[r2SCAN+U] Mn4MgCu3O12 [No. 204]: energy above hull (E_hull) = 63 meV/atom, ρ = 5.66 g/cm³